## KLi2LuSb2 in P-3m1, (11-20) surface, 6.9 Å film
r²SCAN+rVV10+SOC results
remark: doubtful: it includes the strain energy of another functional's geometry
surface energy γ: 0.6 J/m^2

## (11-20)-oriented TiV3C2P2 surface in No. 156, 6.1 Å slab
DFT-PBEsol results
surface energy γ: 2.8 J/m^2

## RuAsTe in P21/c, (001) surface, 5.9 Å film
DFT-PBEsol results
surface energy γ: 1.1 J/m^2

## (110)-oriented Ca3Y surface in No. 129, 8.0 Å slab
DFT-PBEsol results
surface energy γ: 0.6 J/m^2

## (010)-oriented Ge3C surface in No. 44, 11.8 Å slab
DFT-HSE06 results
remark: doubtful: it includes the strain energy of another functional's geometry
surface energy γ: 0.1 J/m^2

## (010)-oriented BaScAuTe3 surface in No. 11, 13.0 Å slab
DFT-r2SCAN results
surface energy γ: 0.4 J/m^2

## (100)-oriented HfTaC2 surface in No. 129, 8.0 Å slab
DFT-r2SCAN results
remark: doubtful: it includes the strain energy of another functional's geometry
surface energy γ: 3.6 J/m^2

## SrPt2In3 in Cmcm, (110) surface, 13.5 Å film
PET-MAD-S 1.6 (machine-learned potential) results
surface energy γ: 0.9 J/m^2

## (100)-oriented Cr3Rh4 surface in No. 12, 8.2 Å slab
MACE-MPA-0 (machine-learned potential) results
surface energy γ: 2.4 J/m^2

## (11-20)-oriented TiIr2RhAl4 surface in No. 166, 4.3 Å slab
DFT-PBEsol results
remark: not the ground state
surface energy γ: 1.8 J/m^2

## (11-20)-oriented YZrP2 surface in No. 166, 13.3 Å slab
DFT-r2SCAN results
surface energy γ: 1.6 J/m^2

## (110)-oriented Ta8Rh surface in No. 139, 13.6 Å slab
HSEsol results
remark: doubtful: it includes the strain energy of another functional's geometry
surface energy γ: 3.1 J/m^2

## (111)-oriented Ba2MgH6 surface in No. 225, 4.6 Å slab
PET-MAD-S 1.6 (machine-learned potential) results
surface energy γ: 0.3 J/m^2

## (10-10)-oriented MnPdS2 surface in No. 166, 5.4 Å slab
MACE-MPA-0 (machine-learned potential) results
surface energy γ: 0.5 J/m^2

## (11-20)-oriented Ti2GaC surface in No. 166, 6.1 Å slab
DFT-PBEsol results
surface energy γ: 2.6 J/m^2

## (100)-oriented CsAuTe2Se surface in No. 15, 9.7 Å slab
DFT-PBEsol results
surface energy γ: 0.2 J/m^2